1. calcium iron silicide CaFeSi (P4/nmm): r²SCAN volume-specific absorption cross-section σ$_{abs}$/V of a small sphere in H₂O (400–700 nm) 18 μm²/μm³, volume-specific absorption cross-section σ$_{abs}$/V of a small sphere in H₂O (700–1350 nm) 4.1 μm²/μm³
2. yttrium nickel gallium silicide Y$_{2}$Ni$_{3}$GaSi$_{4}$ (P$\bar{4}$m2): r²SCAN volume-specific absorption cross-section σ$_{abs}$/V of a small sphere in H₂O (400–700 nm) 14 μm²/μm³, volume-specific absorption cross-section σ$_{abs}$/V of a small sphere in H₂O (700–1350 nm) 7.8 μm²/μm³
3. yttrium nickel iridium germanide YNiIrGe$_{2}$ (P4/nmm): r²SCAN volume-specific absorption cross-section σ$_{abs}$/V of a small sphere in H₂O (400–700 nm) 16 μm²/μm³, volume-specific absorption cross-section σ$_{abs}$/V of a small sphere in H₂O (700–1350 nm) 7.2 μm²/μm³
4. UAu2In (Fm-3m): r²SCAN volume-specific absorption cross-section σ$_{abs}$/V of a small sphere in H₂O (400–700 nm) 23 μm²/μm³, volume-specific absorption cross-section σ$_{abs}$/V of a small sphere in H₂O (700–1350 nm) 3.7 μm²/μm³
5. Sr-Ni-Al compound SrNi$_{2}$Al$_{5}$ (Immm): r²SCAN volume-specific absorption cross-section σ$_{abs}$/V of a small sphere in H₂O (400–700 nm) 16 μm²/μm³, volume-specific absorption cross-section σ$_{abs}$/V of a small sphere in H₂O (700–1350 nm) 6.1 μm²/μm³
6. Mg2Ag5Sn (I4/mmm): r²SCAN volume-specific absorption cross-section σ$_{abs}$/V of a small sphere in H₂O (400–700 nm) 17 μm²/μm³, volume-specific absorption cross-section σ$_{abs}$/V of a small sphere in H₂O (700–1350 nm) 1.8 μm²/μm³
7. Nb$_{2}$Fe$_{5}$SiB$_{2}$ (P4/mbm): r²SCAN volume-specific absorption cross-section σ$_{abs}$/V of a small sphere in H₂O (400–700 nm) 7.8 μm²/μm³, volume-specific absorption cross-section σ$_{abs}$/V of a small sphere in H₂O (700–1350 nm) 2.4 μm²/μm³
8. Ca-Ag-Zn compound Ca$_{2}$Ag$_{7}$Zn (P$\bar{4}$m2): r²SCAN volume-specific absorption cross-section σ$_{abs}$/V of a small sphere in H₂O (400–700 nm) 36 μm²/μm³, volume-specific absorption cross-section σ$_{abs}$/V of a small sphere in H₂O (700–1350 nm) 3.2 μm²/μm³
9. Pd-In compound Pd$_{4}$In (C2/m): r²SCAN volume-specific absorption cross-section σ$_{abs}$/V of a small sphere in H₂O (400–700 nm) 21 μm²/μm³, volume-specific absorption cross-section σ$_{abs}$/V of a small sphere in H₂O (700–1350 nm) 4.4 μm²/μm³
10. YIn8 (I4/mmm): r²SCAN volume-specific absorption cross-section σ$_{abs}$/V of a small sphere in H₂O (400–700 nm) 5.5 μm²/μm³, volume-specific absorption cross-section σ$_{abs}$/V of a small sphere in H₂O (700–1350 nm) 1.4 μm²/μm³
11. La-V-Ir compound LaV$_{2}$Ir$_{2}$ (I4/mmm): r²SCAN volume-specific absorption cross-section σ$_{abs}$/V of a small sphere in H₂O (400–700 nm) 13 μm²/μm³, volume-specific absorption cross-section σ$_{abs}$/V of a small sphere in H₂O (700–1350 nm) 4.9 μm²/μm³
12. Rh-Zn compound Rh$_{2}$Zn (Cm): r²SCAN volume-specific absorption cross-section σ$_{abs}$/V of a small sphere in H₂O (400–700 nm) 12 μm²/μm³, volume-specific absorption cross-section σ$_{abs}$/V of a small sphere in H₂O (700–1350 nm) 2.8 μm²/μm³
13. Sr-Pt-Au compound Sr$_{2}$Pt$_{2}$Au (C2/c): r²SCAN volume-specific absorption cross-section σ$_{abs}$/V of a small sphere in H₂O (400–700 nm) 18 μm²/μm³, volume-specific absorption cross-section σ$_{abs}$/V of a small sphere in H₂O (700–1350 nm) 7.1 μm²/μm³
14. Mg2Cu2AgZn5 (P4/mbm): r²SCAN volume-specific absorption cross-section σ$_{abs}$/V of a small sphere in H₂O (400–700 nm) 12 μm²/μm³, volume-specific absorption cross-section σ$_{abs}$/V of a small sphere in H₂O (700–1350 nm) 1.9 μm²/μm³
15. cobalt monogermanide (P6/mmm): r²SCAN volume-specific absorption cross-section σ$_{abs}$/V of a small sphere in H₂O (400–700 nm) 18 μm²/μm³, volume-specific absorption cross-section σ$_{abs}$/V of a small sphere in H₂O (700–1350 nm) 3.2 μm²/μm³
16. La-Zn compound La$_{3}$Zn$_{11}$ (Immm): r²SCAN volume-specific absorption cross-section σ$_{abs}$/V of a small sphere in H₂O (400–700 nm) 14 μm²/μm³, volume-specific absorption cross-section σ$_{abs}$/V of a small sphere in H₂O (700–1350 nm) 4.3 μm²/μm³
17. Hf-Zn-Al compound Hf$_{6}$ZnAl$_{2}$ (P$\bar{6}$2m): r²SCAN volume-specific absorption cross-section σ$_{abs}$/V of a small sphere in H₂O (400–700 nm) 17 μm²/μm³, volume-specific absorption cross-section σ$_{abs}$/V of a small sphere in H₂O (700–1350 nm) 5.0 μm²/μm³
18. TmCo4B (P6/mmm): r²SCAN volume-specific absorption cross-section σ$_{abs}$/V of a small sphere in H₂O (400–700 nm) 15 μm²/μm³, volume-specific absorption cross-section σ$_{abs}$/V of a small sphere in H₂O (700–1350 nm) 4.1 μm²/μm³
19. Y$_{5}$CSe$_{4}$ (I4/m): r²SCAN volume-specific absorption cross-section σ$_{abs}$/V of a small sphere in H₂O (400–700 nm) 15 μm²/μm³, volume-specific absorption cross-section σ$_{abs}$/V of a small sphere in H₂O (700–1350 nm) 25 μm²/μm³
20. lanthanum rhodium gold carbide La$_{2}$RhAuC (P4/mmm): r²SCAN volume-specific absorption cross-section σ$_{abs}$/V of a small sphere in H₂O (400–700 nm) 25 μm²/μm³, volume-specific absorption cross-section σ$_{abs}$/V of a small sphere in H₂O (700–1350 nm) 7.1 μm²/μm³
21. manganese iridium oxide MnIrO$_{4}$ (Cmmm): r2SCAN+U volume-specific absorption cross-section σ$_{abs}$/V of a small sphere in H₂O (400–700 nm) 15 μm²/μm³, volume-specific absorption cross-section σ$_{abs}$/V of a small sphere in H₂O (700–1350 nm) 5.9 μm²/μm³
22. ScZr4In5 (P4/mmm): r²SCAN volume-specific absorption cross-section σ$_{abs}$/V of a small sphere in H₂O (400–700 nm) 14 μm²/μm³, volume-specific absorption cross-section σ$_{abs}$/V of a small sphere in H₂O (700–1350 nm) 6.9 μm²/μm³
23. Hf-Mo-Al compound HfMoAl$_{6}$ (P4/mmm): r²SCAN volume-specific absorption cross-section σ$_{abs}$/V of a small sphere in H₂O (400–700 nm) 7.7 μm²/μm³, volume-specific absorption cross-section σ$_{abs}$/V of a small sphere in H₂O (700–1350 nm) 2.7 μm²/μm³
24. Ag-Au-Zn compound Ag$_{2}$Au$_{4}$Zn (Cmmm): r²SCAN volume-specific absorption cross-section σ$_{abs}$/V of a small sphere in H₂O (400–700 nm) 32 μm²/μm³, volume-specific absorption cross-section σ$_{abs}$/V of a small sphere in H₂O (700–1350 nm) 1.5 μm²/μm³
25. Hf$_{3}$NbC$_{2}$N$_{2}$ (R$\bar{3}$m): r²SCAN volume-specific absorption cross-section σ$_{abs}$/V of a small sphere in H₂O (400–700 nm) 37 μm²/μm³, volume-specific absorption cross-section σ$_{abs}$/V of a small sphere in H₂O (700–1350 nm) 2.6 μm²/μm³
26. strontium aluminum zirconium oxide Sr$_{3}$Al$_{2}$ZrO$_{9}$ (P$\bar{3}$m1): r²SCAN volume-specific absorption cross-section σ$_{abs}$/V of a small sphere in H₂O (400–700 nm) 3.5 μm²/μm³, volume-specific absorption cross-section σ$_{abs}$/V of a small sphere in H₂O (700–1350 nm) 27 μm²/μm³
27. lanthanum nickel aluminum silicide La$_{2}$Ni$_{4}$AlSi (P$\bar{3}$m1): r²SCAN volume-specific absorption cross-section σ$_{abs}$/V of a small sphere in H₂O (400–700 nm) 20 μm²/μm³, volume-specific absorption cross-section σ$_{abs}$/V of a small sphere in H₂O (700–1350 nm) 6.2 μm²/μm³
28. Sc-Au-Zn-Ga compound ScAu$_{2}$Zn$_{2}$Ga$_{2}$ (R$\bar{3}$m): r²SCAN volume-specific absorption cross-section σ$_{abs}$/V of a small sphere in H₂O (400–700 nm) 16 μm²/μm³, volume-specific absorption cross-section σ$_{abs}$/V of a small sphere in H₂O (700–1350 nm) 5.9 μm²/μm³
29. strontium palladium tin arsenide Sr$_{2}$Pd$_{6}$SnAs (R$\bar{3}$m): r²SCAN volume-specific absorption cross-section σ$_{abs}$/V of a small sphere in H₂O (400–700 nm) 22 μm²/μm³, volume-specific absorption cross-section σ$_{abs}$/V of a small sphere in H₂O (700–1350 nm) 7.5 μm²/μm³
30. Cu-Ag compound CuAg$_{8}$ (Immm): r²SCAN volume-specific absorption cross-section σ$_{abs}$/V of a small sphere in H₂O (400–700 nm) 50 μm²/μm³, volume-specific absorption cross-section σ$_{abs}$/V of a small sphere in H₂O (700–1350 nm) 0.40 μm²/μm³
31. half-Heusler MnNiSb (F$\bar{4}$3m): r²SCAN volume-specific absorption cross-section σ$_{abs}$/V of a small sphere in H₂O (400–700 nm) 12 μm²/μm³, volume-specific absorption cross-section σ$_{abs}$/V of a small sphere in H₂O (700–1350 nm) 13 μm²/μm³
32. Nb-V compound Nb$_{3}$V (Fm$\bar{3}$m): r²SCAN volume-specific absorption cross-section σ$_{abs}$/V of a small sphere in H₂O (400–700 nm) 12 μm²/μm³, volume-specific absorption cross-section σ$_{abs}$/V of a small sphere in H₂O (700–1350 nm) 3.9 μm²/μm³